Simulation summary

gaseous Ir(iPr-amd)(C2H4), name: (N,N'-diisopropylacetamidinato)(ethylene)iridium | G0W0@ωB97X-D3(BJ)//ωB97X-D3(BJ) (remark: not checked against measurements) | electron binding energy of occupied level 1, numbered downward from the highest with degenerate levels taken together 6.4 eV | electron binding energy of occupied level 2, numbered downward from the highest with degenerate levels taken together 6.5 eV | electron binding energy of occupied level 3, numbered downward from the highest with degenerate levels taken together 7.5 eV | electron binding energy of occupied level 4, numbered downward from the highest with degenerate levels taken together 7.9 eV | electron binding energy of occupied level 5, numbered downward from the highest with degenerate levels taken together 8.7 eV | electron binding energy of occupied level 6, numbered downward from the highest with degenerate levels taken together 9.6 eV
gaseous Mn(O2CH), name: (formato)manganese | G0W0@ωB97X-D3(BJ)//ωB97X-D3(BJ) (remark: not checked against measurements) | electron binding energy of occupied level 1, numbered downward from the highest with degenerate levels taken together 7.6 eV | electron binding energy of occupied level 2, numbered downward from the highest with degenerate levels taken together 10.9 eV | electron binding energy of occupied level 3, numbered downward from the highest with degenerate levels taken together 11.5 eV | electron binding energy of occupied level 4, numbered downward from the highest with degenerate levels taken together 12.2 eV | electron binding energy of occupied level 5, numbered downward from the highest with degenerate levels taken together 12.3 eV | electron binding energy of occupied level 6, numbered downward from the highest with degenerate levels taken together 13.6 eV
gaseous GeH2(py), name: dihydrido(pyridine)germanium | G0W0@ωB97X-D3(BJ)//ωB97X-D3(BJ) | electron binding energy of occupied level 1, numbered downward from the highest with degenerate levels taken together 7.6 eV | electron binding energy of occupied level 2, numbered downward from the highest with degenerate levels taken together 9.9 eV | electron binding energy of occupied level 3, numbered downward from the highest with degenerate levels taken together 10.5 eV | electron binding energy of occupied level 4, numbered downward from the highest with degenerate levels taken together 11.6 eV | electron binding energy of occupied level 5, numbered downward from the highest with degenerate levels taken together 11.6 eV | electron binding energy of occupied level 6, numbered downward from the highest with degenerate levels taken together 13.9 eV
gaseous GaF3(NHMe2), name: (dimethylamine)trifluorogallium | G0W0@ωB97X-D3(BJ)//ωB97X-D3(BJ) | electron binding energy of occupied level 1, numbered downward from the highest with degenerate levels taken together 12.4 eV
gaseous NBr3, name: nitrogen tribromide | G0W0@ωB97X-D3(BJ)//ωB97X-D3(BJ) | electron binding energy of occupied level 1, numbered downward from the highest with degenerate levels taken together 9.8 eV | electron binding energy of occupied level 2, numbered downward from the highest with degenerate levels taken together 10.6 eV | electron binding energy of occupied level 3, numbered downward from the highest with degenerate levels taken together 11.0 eV | electron binding energy of occupied level 4, numbered downward from the highest with degenerate levels taken together 12.0 eV | electron binding energy of occupied level 5, numbered downward from the highest with degenerate levels taken together 14.4 eV | electron binding energy of occupied level 6, numbered downward from the highest with degenerate levels taken together 15.6 eV
gaseous ScBr, name: scandium monobromide | G0W0@ωB97X-D3(BJ)//ωB97X-D3(BJ) (remark: not checked against measurements; a ground state's spin is unsure) | electron binding energy of occupied level 1, numbered downward from the highest with degenerate levels taken together 6.7 eV | electron binding energy of occupied level 2, numbered downward from the highest with degenerate levels taken together 7.0 eV | electron binding energy of occupied level 3, numbered downward from the highest with degenerate levels taken together 10.2 eV | electron binding energy of occupied level 4, numbered downward from the highest with degenerate levels taken together 11.0 eV | electron binding energy of occupied level 5, numbered downward from the highest with degenerate levels taken together 22.6 eV | electron binding energy of occupied level 6, numbered downward from the highest with degenerate levels taken together 37.6 eV
gaseous GeO(OH), name: hydroxooxogermanium | G0W0@ωB97X-D3(BJ)//ωB97X-D3(BJ) (remark: not checked against measurements) | electron binding energy of occupied level 1, numbered downward from the highest with degenerate levels taken together 10.8 eV | electron binding energy of occupied level 2, numbered downward from the highest with degenerate levels taken together 11.0 eV | electron binding energy of occupied level 3, numbered downward from the highest with degenerate levels taken together 11.4 eV | electron binding energy of occupied level 4, numbered downward from the highest with degenerate levels taken together 11.9 eV | electron binding energy of occupied level 5, numbered downward from the highest with degenerate levels taken together 12.1 eV | electron binding energy of occupied level 6, numbered downward from the highest with degenerate levels taken together 12.7 eV
gaseous BiF2, name: bismuth difluoride | G0W0@ωB97X-D3(BJ)//ωB97X-D3(BJ) (remark: not checked against measurements) | electron binding energy of occupied level 1, numbered downward from the highest with degenerate levels taken together 8.7 eV | electron binding energy of occupied level 2, numbered downward from the highest with degenerate levels taken together 12.9 eV | electron binding energy of occupied level 3, numbered downward from the highest with degenerate levels taken together 13.3 eV | electron binding energy of occupied level 4, numbered downward from the highest with degenerate levels taken together 13.7 eV | electron binding energy of occupied level 5, numbered downward from the highest with degenerate levels taken together 14.1 eV | electron binding energy of occupied level 6, numbered downward from the highest with degenerate levels taken together 14.1 eV
gaseous InH2(NEt2), name: (diethylamido)dihydridoindium | G0W0@ωB97X-D3(BJ)//ωB97X-D3(BJ) | electron binding energy of occupied level 1, numbered downward from the highest with degenerate levels taken together 8.0 eV
gaseous Sb(NMe2)2, name: bis(dimethylamido)antimony | G0W0@ωB97X-D3(BJ)//ωB97X-D3(BJ) (remark: not checked against measurements) | electron binding energy of occupied level 1, numbered downward from the highest with degenerate levels taken together 6.6 eV | electron binding energy of occupied level 2, numbered downward from the highest with degenerate levels taken together 7.8 eV | electron binding energy of occupied level 3, numbered downward from the highest with degenerate levels taken together 8.2 eV | electron binding energy of occupied level 4, numbered downward from the highest with degenerate levels taken together 8.8 eV | electron binding energy of occupied level 5, numbered downward from the highest with degenerate levels taken together 9.4 eV | electron binding energy of occupied level 6, numbered downward from the highest with degenerate levels taken together 10.2 eV
gaseous tBuF, name: tert-butyl fluoride | G0W0@ωB97X-D3(BJ)//ωB97X-D3(BJ) | electron binding energy of occupied level 1, numbered downward from the highest with degenerate levels taken together 11.9 eV | electron binding energy of occupied level 2, numbered downward from the highest with degenerate levels taken together 13.5 eV | electron binding energy of occupied level 3, numbered downward from the highest with degenerate levels taken together 13.6 eV | electron binding energy of occupied level 4, numbered downward from the highest with degenerate levels taken together 14.1 eV | electron binding energy of occupied level 5, numbered downward from the highest with degenerate levels taken together 14.7 eV | electron binding energy of occupied level 6, numbered downward from the highest with degenerate levels taken together 16.3 eV
gaseous TaH, name: tantalum monohydride | G0W0@ωB97X-D3(BJ)//ωB97X-D3(BJ) (remark: not checked against measurements; a ground state's spin is unsure) | electron binding energy of occupied level 1, numbered downward from the highest with degenerate levels taken together 6.8 eV | electron binding energy of occupied level 2, numbered downward from the highest with degenerate levels taken together 7.8 eV | electron binding energy of occupied level 3, numbered downward from the highest with degenerate levels taken together 7.8 eV | electron binding energy of occupied level 4, numbered downward from the highest with degenerate levels taken together 11.3 eV | electron binding energy of occupied level 5, numbered downward from the highest with degenerate levels taken together 11.5 eV
gaseous IrMeCl2, name: dichloro(methyl)iridium | G0W0@ωB97X-D3(BJ)//ωB97X-D3(BJ) (remark: not checked against measurements) | electron binding energy of occupied level 1, numbered downward from the highest with degenerate levels taken together 9.2 eV | electron binding energy of occupied level 2, numbered downward from the highest with degenerate levels taken together 9.4 eV | electron binding energy of occupied level 3, numbered downward from the highest with degenerate levels taken together 9.9 eV | electron binding energy of occupied level 4, numbered downward from the highest with degenerate levels taken together 10.0 eV | electron binding energy of occupied level 5, numbered downward from the highest with degenerate levels taken together 10.3 eV | electron binding energy of occupied level 6, numbered downward from the highest with degenerate levels taken together 11.8 eV
gaseous MoSF4, name: tetrafluorosulfidomolybdenum | G0W0@ωB97X-D3(BJ)//ωB97X-D3(BJ) (remark: not checked against measurements) | electron binding energy of occupied level 1, numbered downward from the highest with degenerate levels taken together 12.1 eV | electron binding energy of occupied level 2, numbered downward from the highest with degenerate levels taken together 13.6 eV | electron binding energy of occupied level 3, numbered downward from the highest with degenerate levels taken together 14.4 eV | electron binding energy of occupied level 4, numbered downward from the highest with degenerate levels taken together 15.1 eV | electron binding energy of occupied level 5, numbered downward from the highest with degenerate levels taken together 15.5 eV | electron binding energy of occupied level 6, numbered downward from the highest with degenerate levels taken together 16.1 eV
gaseous SiH2(NEt2), name: (diethylamido)dihydridosilicon | G0W0@ωB97X-D3(BJ)//ωB97X-D3(BJ) (remark: not checked against measurements) | electron binding energy of occupied level 1, numbered downward from the highest with degenerate levels taken together 7.2 eV | electron binding energy of occupied level 2, numbered downward from the highest with degenerate levels taken together 9.0 eV | electron binding energy of occupied level 3, numbered downward from the highest with degenerate levels taken together 9.9 eV | electron binding energy of occupied level 4, numbered downward from the highest with degenerate levels taken together 11.9 eV | electron binding energy of occupied level 5, numbered downward from the highest with degenerate levels taken together 11.9 eV | electron binding energy of occupied level 6, numbered downward from the highest with degenerate levels taken together 12.2 eV
gaseous HfCpH2, name: (cyclopentadienyl)dihydridohafnium | G0W0@ωB97X-D3(BJ)//ωB97X-D3(BJ) (remark: not checked against measurements) | electron binding energy of occupied level 1, numbered downward from the highest with degenerate levels taken together 6.5 eV | electron binding energy of occupied level 2, numbered downward from the highest with degenerate levels taken together 9.4 eV | electron binding energy of occupied level 3, numbered downward from the highest with degenerate levels taken together 9.5 eV | electron binding energy of occupied level 4, numbered downward from the highest with degenerate levels taken together 9.7 eV | electron binding energy of occupied level 5, numbered downward from the highest with degenerate levels taken together 10.0 eV | electron binding energy of occupied level 6, numbered downward from the highest with degenerate levels taken together 10.5 eV